HSE06 on r2SCAN+rVV10 geometries predicts that polar o-ZrO₂ with 6.25% of the cations replaced by Ti ((001) layer under equibiaxial strain of -3%, one Zr₃₀Ti₂O₆₄ special quasi-random cell, domain-wall-free switching with interchange of spacer and polar sublayers) (remark: not checked against measurements) has a polarization switching barrier of 45.4 meV per formula unit.
r2SCAN+rVV10 predicts that the etch step Cl(g) → Cl (on its neighbour Si), with none of the surface's bonds parted (the first reaction of Cl• near the Si-Si back bond of (*Si)2SiCl2; once the site has reacted with 1 HCl) on dimer-reconstructed Si(100)-(2×1) surface with each dimer atom capped by one H (1.18 nm² surface cell) (remark: a structure isn't fully relaxed; its electronic state is in doubt; the etchant has already bound at the start; the saddle may be that of another motion) has a ΔZPE from the path's initial state to the transition state of -0.02 eV.
optB88-vdW//rev-vdW-DF2 gives HI on Al/Rh-terminated RhAl(110) (remark: the same calculation in rev-vdW-DF2 missed its lab check on binding energies; some starts fell apart, so it may be short-lived) a ΔG_ads (harmonic approximation, 200 °C, 10 Pa) of 0.44 eV, a ΔG_ads (harmonic approximation, 300 °C, 10 Pa) of 0.65 eV and a ΔG_ads (harmonic approximation, 400 °C, 10 Pa) of 0.86 eV.
r2SCAN ΔSCF on r2SCAN+rVV10 geometries gives a surface Ti atom (bonded to 5 N, and to O of the adsorbate; 0.1 Å below the adsorbate-free surface's top heavy atom) beside intact adsorbed H2O2 on clean TiN(100) (coverage = 0.86/nm2) (remark: its lab check passed, but had no case like this; at best metastable, as a reacted form is lower) a Ti 2p3/2 chemical shift referenced to the substrate's own Ti 2p3/2 line of 0.11 eV, an initial-state contribution to the Ti 2p3/2 core-level shift relative to the substrate peak of 0.19 eV and a final-state term of ΔE_B(Ti 2p3/2) relative to the substrate peak of -0.08 eV.
harmonic transition-state theory on optB88-vdW//rev-vdW-DF2 predicts that the surface reaction SiH₂N(CH₃)₂* → SiHN(CH₃)₂* + H* on the Si-terminated IrSi(011) surface (axes b < a < c) (remark: the same calculation in rev-vdW-DF2 missed its lab check on barriers) has a log10 k_fwd (s⁻¹) at 200 °C of 8.1, a log10 k_fwd (s⁻¹) at 300 °C of 8.9, a log10 k_fwd (s⁻¹) at 400 °C of 9.5 and a log10 of the site-normalized backward rate constant in s⁻¹ at unit coverages, 300 °C of 7.2.
ωB97M-V/SMD//B3LYP-D4 gives the first intermediate in the aqueous cleavage of the Si-O bond of SiF3-OB(OH)2 (a cluster model of borosilicate glass) by HF2⁻ (3 further explicit waters, etchant at 1 mol/L, associative path; at this point: adduct) a WBI(Si–O_leaving) of 0.66, an intrinsic atomic orbital partial charge on the central silicon atom of 2.06 e and an intrinsic atomic orbital (IAO) charge of the departing oxygen of -0.88 e.
r2SCAN + a Boltzmann size-effect model predicts that CaPd₂P₂ (I4/mmm, No. 139) ((001)-oriented single crystal, current in the (001) plane at 90° to [100], completely diffuse boundary scattering at the surfaces) (remark: not checked against measurements; its bulk resistivity comes from a calculation that missed its lab check) has a ρ(295 K) of a square wire, w = h = 5 nm of 66.1 μΩ-cm, a ρ(295 K) of a square wire, w = h = 10 nm of 48.8 μΩ-cm and a ρ(295 K) of a square wire, w = h = 20 nm of 39.7 μΩ-cm.
transition-state theory on r2SCAN+rVV10 (no better than guessing on published processes) gives the initial uptake of bis(ethylcyclopentadienyl)ruthenium after the inhibitor aniline (100 Pa; a full layer wherever it stays) on uncovered Cu(111) compared with a SiOCH surrogate, methylated amorphous SiO₂ carrying 2.8 Si-bound CH₃ and 1.4 OH per nm² (precursor supplied at 10 Pa) (remark: this method missed its lab check on sticking probabilities; first steps on ideal surfaces, not a film's selectivity; one patch of a glass that a learned potential made; the slab may have a lower form; this approach missed its lab check on selectivity; uptake on Cu(111) is rough; uptake on SiOCH is rough) an orders of magnitude by which uptake on Cu(111) is faster than on SiOCH at 350 °C of 12.6.
HSE06 on r2SCAN+rVV10 geometries predicts that polar o-ZrO₂ with 6.25% of the cations replaced by Ce (σ = 0, Zr₃₀Ce₂O₆₄ SQS (one configuration), lowest path found for P reversal of 32 f.u., no constraint on the path) has a computed bandgap energy (at the transition state) of 4.12 eV.
r2SCAN with HSE06 band edges gives a S_O center in beta-Ga₂O₃ (C2/m, No. 12) (4i Wyckoff site, 3 Ga neighbours, mean distance 1.91 Å) (remark: an unsure finite-size correction; the host's gap may be too narrow) a transition level (6+/2+) above E_v of 1.22 eV and a transition level (6+/2+) below E_c of 2.98 eV.
HSE06 gives Fe on Si's site in alpha-quartz SiO2 (P3221) (charge +1, spin 3/2, about C2 symmetry, nucleus: Si with 4 O at 1.59 to 1.66 Å, 3.21 Å from the atom with the most spin, mean of 2 alike) (remark: the isotropic part lacks core polarization) a smallest-magnitude principal value of the ²⁹Si hyperfine tensor of -8.43 MHz, a middle principal silicon-29 HFC value by magnitude of -8.49 MHz and a ²⁹Si principal hyperfine coupling constant of largest magnitude of -12.4 MHz.
HSE06//r2SCAN+rVV10 predicts that the removal of one surface atom as SiBr(g) on Si₀.₅Ge₀.₅(100)-(2×1), one H per dimer atom, with 0.8 H per nm² then replaced by Br (1.23 nm² surface cell) (remark: not checked against measurements; an upper bound; one random arrangement of the alloy) has a lowest removal energy found among the sites, with any ligands supplied by the surface of 6.02 eV.